Simulation summary

Crystal & Symmetry & Case & Functional & Remark & Formation energy per atom [eV atom⁻¹] & expt. \\
\hline
Cd3MnS4 & Pmm2 & - & PBEsol & - & -0.60 & - \\
Ta2NbMoCo8 & #156 & - & PBE & - & -0.15 & - \\
HgTe & #194 & - & LDA & - & 0.01 & HgTe (F-43m): formation enthalpy = -7.6 kcal/mol (298 K) \\
WGeTi & C2/m & - & r2SCAN & - & -0.19 & - \\
NbSe2F & #123 & - & PBEsol & - & -1.12 & - \\
MoO3 & #63 & - & LDA & - & -2.07 & MoO3 (molybdite, Pnma): formation enthalpy = -745.2 kJ/mol (298 K) \\
Ti2VTa2C5 & #166 & - & PET-MAD-S 1.6 (machine-learned potential) & - & -0.85 & - \\
CoPt2NiAl4 & #107 & - & PET-OMat-S (machine-learned potential) & - & -0.79 & - \\
Zr3Si4C3Ge4 & #160 & - & LDA & doubtful: it includes the strain energy of another functional's geometry & 0.18 & - \\
Ba3TaTi2O9 & P4/mmm & - & LAK & doubtful: it includes the strain energy of another functional's geometry & -3.41 & - \\
Li2Mg2CS & #99 & - & PET-MAD-S 1.6 (machine-learned potential) & - & -0.43 & - \\
Ti3Si3N8 & P-6 & - & PET-OMat-S (machine-learned potential) & - & -1.17 & - \\
TiSnSi2O8 & #143 & 88% unlike-species pairs, P3 ordering & PBE & - & -2.48 & - \\
CsB2C6 & #38 & - & PBE & - & -0.09 & - \\
Cd5PbTe6 & #12 & - & PBE & - & -0.30 & - \\
AlIn2GaAs2Sb2 & #25 & - & PBEsol & - & -0.15 & - \\